First-principles data

With hybrid DFT (HSE06), we obtain for Pt substituting for Y in Al3YN4 in #8 (ordered alloy) a distance from the Pt atom to its nearest neighbour, N (charge +2) of 1.92 Å, a displacement of the Pt atom from the lattice site (charge +2) of 0.06 Å, a distance from the Pt atom to its nearest neighbour, N (charge +1) of 1.98 Å, a displacement of the Pt atom from the lattice site (charge +1) of 0.08 Å, a distance from the Pt atom to its nearest neighbour, N (charge 0) of 1.98 Å and a displacement of the Pt atom from the lattice site (charge 0) of 0.41 Å.

With r2SCAN+rVV10 on r2SCAN geometries, we obtain for an Ru atom inserted into amorphous WO3 (lowest-energy site per supercell, averaged over supercells) (remark: not checked against measurements; a learned potential made the glass; charge or spin leaves the guest in some cells) a transition level above valence band (+2/+1) of 2.41 eV.

With DFT (r2SCAN), we obtain for N grain boundary diffusion along the Σ9 (221)[1-10] symmetric tilt boundary in fcc Rh (remark: this method missed its lab check) an energy of the substitutional N above the most stable state of N there of 1.10 eV and an energy of the interstitial N above the most stable state of N there of 0.00 eV.

Calculations on a Zn atom (bonded to 3 O at 2.01 to 2.15 Å and 1 In at 2.65 Å; 1.7 Å from the defect's centre; 0.1 Å into the amorphous In3GaZn2O8 from the interface) at an O vacancy (charge 0; 0.4 Å into the amorphous HfO2 from the interface) in a stack of a-HfO2/a-In3GaZn2O8 stack with PBEsol ΔSCF on HSE06 geometries (remark: atoms' shifts narrowly missed their lab check; one small model of the interface) yield a core-level Zn 2p binding-energy shift (relative to the same atom without the defect) of -0.25 eV, an initial-state part of the Zn 2p shift (relative to the same atom without the defect) of 0.22 eV and a final-state (screening) part of the Zn 2p shift (relative to the same atom without the defect) of -0.47 eV.

With hybrid DFT (HSE06), we obtain for Ca substituting for Al paired with Ca substituting for Al in wurtzite aluminium nitride (charge 0, spin 1, about C1 symmetry, nucleus: Ca with 5 N at 2.16 to 2.70 Å, part of the defect, 2.27 Å from the atom with the most spin) (remark: the isotropic part lacks core polarization) a principal ⁴³Ca hyperfine value (smallest in size) of -0.74 MHz, a principal ⁴³Ca hyperfine value (middle in size) of -2.19 MHz and a principal ⁴³Ca hyperfine value (largest in size) of -14.5 MHz.

Calculations on trisilylamine adsorbed on bare bixbyite In2O3(111) (coverage 0.56 per nm², intact) with HSE06-D3//r2SCAN+rVV10 (remark: not checked against measurements; at best metastable, as a reacted form is lower in r2SCAN+rVV10) yield an adsorption energy (negative if bound) of -1.62 eV.

With HSE06 (partly with r2SCAN force constants) + T-matrix and Boltzmann transport, we obtain for Bi on Ga's site in beta-Ga2O3 in C2/m (octahedral Ga site, neutral, 1e20 defects/cm³, averaged over directions) (remark: the same calculation in r2SCAN missed its lab check) a lattice thermal conductivity at 200 K of 15.6 W/(m K), a lattice thermal conductivity at 400 K of 8.59 W/(m K) and a lattice thermal conductivity at 600 K of 6.12 W/(m K).

Calculations on cleavage of SiH4* into SiH3* + H* on a TaSi2(10-12) slab terminated by Si and pre-covered by 3.9 N(CH3)2 per nm² (surface cell area 1.53 nm²) with rev-vdW-DF2 (remark: not checked against measurements; the layer rearranges into a higher form than its reference, and a lower one may exist; the surface itself rearranges) yield a reaction energy (each species adsorbed separately) of -0.54 eV.

With r2SCAN + a Boltzmann size-effect model, we obtain for tetragonal molybdenum monoboride ((101) single crystal, in-plane transport perpendicular to [010], fully diffuse surface scattering (p = 0)) (remark: not checked against measurements; its bulk resistivity comes from a calculation that missed its lab check) a thin-film resistivity at 295 K (5 nm thick) of 30.5 μΩ cm, a thin-film resistivity at 295 K (10 nm thick) of 23.4 μΩ cm and a thin-film resistivity at 295 K (20 nm thick) of 19.7 μΩ cm.

Calculations on La on C's site in 4H-SiC in P63mc (4H polytype, hexagonal (h) C site, charge +2, 1 unpaired electron, La relaxed off the site, no free-carrier scattering, 1e20 defects/cm³, averaged over directions) with r2SCAN + T-matrix and Boltzmann transport (remark: this method missed its lab check on dopants that give free carriers; the defect's scattering is probably a little low; leaves out scattering by the defect's spin or reorientation) yield a lattice thermal conductivity at 300 K (with only the defect's force-constant change) of 191 W/(m K).

With RPBE on r2SCAN geometries, we obtain for Ga at an Zr site in a-Ni50Zr50 (averaged over sites) (remark: not checked against measurements; a learned potential made the glass; only 2 sites gave a value) a substitution energy (against bulk Ga and bulk Zr) of -0.48 eV.

With ωB97M-V/C-PCM//B3LYP-D4, we obtain for the aqueous cleavage of the Si-O bond of Si(CH3)2-O in the ring Si(CH3)2O(SiH2O)3 (a cluster model of a low-k organosilicate) by HF with H3O⁺ (3 further explicit waters, etchant at 1 mol/L, its parts already together, direct path with no adduct) (remark: this method missed its lab check; the change with temperature is unreliable) a log10 of the Eyring rate per bond in s⁻¹ (80 °C, 1 mol/L of preassociated etchant) of -3.1.

With DFT (LDA), we obtain for polar orthorhombic Hf0.5Zr0.5O2 with Ti substituting for 12.5% of the cations (film orientation (001), biaxial strain -2%, alloy model: one Hf14Zr14Ti4O64 SQS, domain state: single, tensor axes: 1 = long axis, 3 = P direction from the fluorite reference) (remark: not checked against measurements) a piezoelectric constant e33 of -0.94 C/m², a piezoelectric constant e31 of -0.91 C/m², a piezoelectric constant e32 of -1.78 C/m², a piezoelectric constant e15 of -0.08 C/m² and a piezoelectric constant e24 of 1.00 C/m².

With B3LYP-D4/C-PCM, we obtain for the second intermediate in the aqueous cleavage of the Zr-O bond of Zr(OSiH3)2(OH)-OSiH3 (a cluster model of a silicate of Zr) by HF with H3O⁺ (3 further explicit waters, etchant at 1 mol/L, its parts already together, a path on which the metal first binds the new group; at this point: with the bond whole and a new group other than water on the metal) a Zr-O distance (bond to the leaving group) of 1.980 Å, a Zr-F distance (new bond) of 1.979 Å and an angle between the new bond and the bond to the leaving group of 98 degrees.

Calculations on the reaction Ga(C2H5)3(g) → Ga(C2H5)2* + C2H5* (dissociative adsorption; Ga(C2H5)2 goes to the As atom and C2H5 to the In atom) at two bonded surface atoms (bare In and bare As) on clean InAs(110) (1.57 nm² cell) with r2SCAN+rVV10 yield a Bader charge of the reacting As atom at the transition state of -0.90 e, a Bader charge of the reacting In atom at the transition state of 0.88 e, a Bader charge of the reacting Ga atom at the transition state of 1.18 e and a Bader charge of the reacting C atom at the transition state of -0.42 e.

With DFT (r2SCAN), we obtain for orthorhombic Pmc2₁ MgZnO2 with Ga at 2.6×10²¹ cm⁻³ on 12.5% of Zn sites (neutral dopants arranged periodically in an ordered alloy, cell fixed to the undoped r2SCAN cell) (remark: the same calculation in HSE06 missed its lab check) a change from spin-orbit coupling in the optical effective mass (undoped host with as many electrons in rigid bands) of 0.0 %.

Calculations on a surface Cu atom (bonded to 8 Cu, and to Cl of the adsorbate; 0.1 Å above the adsorbate-free surface's top heavy atom; one of 3 alike) beside reacted HCl (split into Cl (on Cu) and H (on Cu)) on bare Cu(100) (coverage 0.99 per nm²) with RPBE ΔSCF on r2SCAN+rVV10 geometries (remark: other products may be lower) yield a core-level Cu 2p3/2 binding energy (from the Fermi level, calibrated to one measured line) of 932.49 eV and a core-level Cu 2p3/2 binding-energy shift (relative to the substrate's own line) of -0.32 eV.

Calculations on the removal of one surface atom as CoCl3(g) on clean CoSi2(111) (Si-Co-Si trilayer at the surface) after uptake of 16.4 Cl/nm² (1.10 nm² surface cell) with RPBE//r2SCAN+rVV10 (remark: not checked against measurements; a rebuilt layer, which a real surface needn't reach; an upper bound; r2SCAN+rVV10's magnetism here may be an artefact) yield a removal energy (at the easiest site found, with any ligands taken from the surface) of 0.95 eV.

With rev-vdW-DF2 on r2SCAN+rVV10 geometries, we obtain for the reaction Si-C + CH3OH → Si-OCH3 + H-C of one molecule with one Si-C bond in hydrogenated amorphous silicon carbide (SiC:H) with 42% H (modelled as Si40C44H60) (at one 1.88 Å bond picked as typical, with the attacked Si bonded to 3 C and 1 Si, and the leaving C to 2 H and 2 Si at angles of 101°, 113° and 116° to the bond) (remark: the same calculation in r2SCAN+rVV10 missed its lab check on reaction energies; the glass is a bond-switching model) a reaction energy (from the free gas and the empty glass, negative if favourable) of 0.51 eV.

Calculations on vacant O site near the boundary between non-crystalline HfO2 and non-crystalline SiO2 (model 2) (5.4 Å into the amorphous HfO2 from interface 1, total charge 0, reaction: among the atoms of the O vacancy + H2, a step that breaks Hf-H, Hf-H, Hf-H and Hf-O and forms Hf-H, Hf-H, Hf-O, Hf-H and Hf-O) with r2SCAN+rVV10 (remark: one path at one site in one model; a more direct path may be much lower; not checked against measurements) yield an energy of the transition state relative to the neutral site alone and H2 in the gas of -0.49 eV.

Calculations on an ordered monolayer of the sulfonic acid C18H38O3S (R-SO3H → RSO3* + H*, R = octadecyl, H* on a surface anion) on wurtzite ZnO, clean (10-10) surface (molecules packed at 2.98 per nm², 1 to a cell) with rev-vdW-DF2 yield a number of gauche bonds in the tails of 0 per cell, a mean number of bonds to the surface of 2 per molecule and a mean bond length from the molecule's O to the surface's Zn of 2.01 Å.

Calculations on diffusion of interstitial Pd in RuSi (ruthenium monosilicide) in #221 with optB86b-vdW on r2SCAN geometries (remark: not checked against measurements) yield a migration barrier (in all three dimensions) of 0.57 eV, a solution energy at the highest saddle (against bulk Pd) of 7.44 eV, an energy of the true interstitial above the lowest form, where it takes a host atom's site of 0.56 eV and a migration barrier as a true interstitial, never resting on a host atom's site of 0.01 eV.

With PBEsol ΔSCF on r2SCAN+rVV10 geometries, we obtain for an Al atom (in CH3Al; bonded to C, and to 4 W of the surface) of the adsorbed product of the step AlMe2* → AlMe* + Me* (earlier: AlMe3 monomer dissociates at its bond to Me) on clean (110) surface of tungsten (0.88 nm⁻² coverage) (remark: not checked against measurements; the product may have lower forms) a core-level Al 2p3/2 binding-energy shift (relative to Al bonded to 3 C in gaseous AlMe3, after adding the adsorbate-free surface's work function) of -2.43 eV.

Calculations on Cu substituting for La in A-type lanthanum sesquioxide (Δμ_i = 0 for all elements, relative to the elemental phases) with hybrid DFT (HSE06) (remark: a lower state may be missing; a hybrid suits this metal reservoir poorly; not checked against measurements) yield a formation energy with Fermi level at valence band top (charge -4) of 22.69 eV.

Calculations on Re substituting for Mg in periclase (magnesium monoxide) (most stable geometry for each charge state) with DD-r2SCAN (remark: not checked against measurements) yield a transition level above valence band (+1/0) of 5.79 eV, a pressure coefficient of the transition level's height above the valence band (+1/0) of 0 meV/GPa and a pressure coefficient of the transition level's depth below the conduction band (+1/0) of 65 meV/GPa.

With HISS, we obtain for interstitial O2 in an amorphous In–Ga–Zn oxide with atomic ratio In:Ga:Zn = 5:1:6 (adjacent to a void, where the 0 charge state is a spin-triplet O2 molecule with one O coordinated to no cation and the other to Zn at 2.32 Å, Fermi energy at the conduction band edge, with respect to gaseous O2) (remark: a learned potential made the glass; not checked against measurements, and a related check on crystals missed; without dispersion; one site in one model; includes a lasting rearrangement of the glass) a formation energy (charge -2) of -0.74 eV.

Calculations on an O atom (bonded to 4 Zn; 3.19 Å from the defect) at an O vacancy holding one H (charge +1; as H on metal; the missing O was bonded to 1 In and 2 Zn; nearest metals Zn at 1.7 Å, Zn at 1.9 Å, In at 2.2 Å, Zn at 3.3 Å and Zn at 3.5 Å) in amorphous In-Zn oxide (In:Zn = 1:1) with DFT (r2SCAN) (remark: such values missed their lab check; a learned potential made the glass) yield a quadrupole coupling C_Q of ¹⁷O of -2.41 MHz and a field-gradient asymmetry η of 0.81.

Calculations on B trapped at a vacancy of N in AlTiN2 in #141 (B next to 3 Ti and 3 Al, including the vacancy's formation, B taken from α-rhombohedral B, removed N referred to the pure element) with r2SCAN+rVV10 on rescaled r2SCAN geometries (remark: not checked against measurements) yield a solution energy (without zero-point energy) of 3.94 eV.

With hybrid DFT (HSE06), we obtain for oxygen vacancy near the a-Y2O3/a-SiO2 interface (1.3 Å into the amorphous Y2O3 from interface 1, total charge 0, reaction: among the atoms of the O vacancy + H2, a step that breaks Y-O, Y-H, Y-O and Y-H and forms Y-H, Y-O, Y-H and Y-H) (remark: one path at one site in one model; a more direct path may be much lower; an end point may not be fully relaxed; more than one step, with one saddle converged; not checked against measurements) an energy of the transition state relative to the neutral site alone and H2 in the gas of -0.47 eV.

With r2SCAN on HSE06 geometries, we obtain for Si substituting for Hf paired with Ti substituting for Hf in monoclinic hafnium(IV) oxide in #14 (charge +1, spin 1/2, about C1 symmetry, nucleus: O with 3 Hf at 2.06 to 2.16 Å, 2.57 Å from the atom with the most spin) (remark: a lower, rearranged state exists) a quadrupole coupling eQVzz/h of ¹⁷O of -1.13 MHz and a net spin on the atom (in its Voronoi cell) of 0.015 electrons.

Calculations on an In atom (bonded to 5 O; 3.15 Å from the defect) at an O vacancy holding one H (charge -1; as H on metal; the missing O was bonded to 4 In; nearest metals In at 1.8 Å, In at 2.1 Å, In at 2.5 Å, In at 2.5 Å and Ga at 3.4 Å) in amorphous In-Ga-Zn oxide (In:Ga:Zn = 4:1:1) with DFT (r2SCAN) (remark: such values missed their lab check, which had only other elements; a learned potential made the glass; it may ionize in a larger cell; metals trap two of the electrons, and in HSE06 such forms are almost never as stable as charge +1) yield a quadrupole coupling C_Q of ¹¹⁵In of 268 MHz and a field-gradient asymmetry η of 0.28.

With r2SCAN+rVV10, we obtain for a parallel bilayer of Bi2Te3 in AbCaB CaBcA stacking (sites lettered from the bottom, anions in capitals) an interlayer spacing between the facing atomic planes of 2.987 Å, an interlayer shear mode of rigid layers of 12.2 cm-1 and an interlayer breathing mode of rigid layers of 16.1 cm-1.